Computed values

* bare Mo(110) slab, TaCl5 adsorbed on a full inhibitor layer of butanethiol (bound by BuSH → C4H9S* + ½ H2; 5.9 per nm²), 1.54 nm² cell: r2SCAN+rVV10 shortest Ta–H distance between the molecule and an inhibitor (Ta in the molecule, H in the inhibitor) 2.65 angstrom, height of the precursor's Ta relative to the undisturbed layer's topmost non-H atom 3.0 angstrom, net Bader charge on the adsorbed molecule -0.39 e
* bare W(110) slab, (tert-butylimido)tris(dimethylamido)tantalum adsorbed on a full inhibitor layer of butanethiol (bound by BuSH → C4H9* + S* + ½ H2; 2.7 per nm²), 1.48 nm² cell: r2SCAN+rVV10 shortest Ta–H distance between the molecule and an inhibitor (Ta in the molecule, H in the inhibitor) 3.18 angstrom, height of the precursor's Ta relative to the undisturbed layer's topmost non-H atom 2.7 angstrom, net Bader charge on the adsorbed molecule 0.01 e